(123)-oriented Y3Pt2Ga9 surface (Immm, No. 71), outermost layer 2 Ga, subsurface Ga by r²SCAN -> tensile surface stress averaged over directions 1.5 N/m
(110)-oriented rock-salt thulium nitride surface, outermost layer half a plane of TmN, subsurface TmN by r²SCAN (remark: 4f levels left out) -> tensile surface stress averaged over directions 0.7 N/m
(20-21)-oriented Ca2PdGe3 surface (P6/mmm, No. 191), outermost layer PdGe3, subsurface 4 Ca by r²SCAN -> tensile surface stress averaged over directions 0.5 N/m
(001)-oriented Y6C2PSe3 surface (C2/m, No. 12), outermost layer half a plane of P, subsurface Y by r²SCAN -> tensile surface stress averaged over directions 1.0 N/m
Y2MoO6 (C2/c), (110) surface, ending in half a plane of O over O, O, Mo, 2 O, Y, half a plane of O and Y by r²SCAN -> tensile surface stress averaged over directions 0.7 N/m
(10-1)-oriented Sc6AsS5 surface (C2/m, No. 12), outermost layer Sc6AsS5, subsurface Sc6AsS5 by r²SCAN -> tensile surface stress averaged over directions 1.9 N/m
(101)-oriented Sr2GdO4 surface (Pbam, No. 55), outermost layer O, subsurface O by r²SCAN -> tensile surface stress averaged over directions 0.2 N/m
(001)-oriented Ta2NbW3Mo6 surface (Immm, No. 71), outermost layer TaWMo2, subsurface NbWMo2 by r²SCAN -> tensile surface stress averaged over directions 3.7 N/m
(10-11)-oriented La2Ni3Ru surface (R-3m, No. 166), outermost layer half a plane of Ni, subsurface La by r²SCAN -> tensile surface stress averaged over directions 3.2 N/m
(021)-oriented Hf5B6 surface (Cmmm, No. 65), outermost layer half a plane of Hf, subsurface Hf, Hf and B by r²SCAN -> tensile surface stress averaged over directions 2.6 N/m
(001)-oriented HfPdGe surface (P21/m, No. 11), outermost layer Pd, subsurface Ge and Hf by r²SCAN -> tensile surface stress averaged over directions 2.5 N/m
(110)-oriented bismuth surface (C2/m, No. 12), outermost layer Bi, subsurface Bi by r²SCAN+rVV10 -> tensile surface stress averaged over directions 0.1 N/m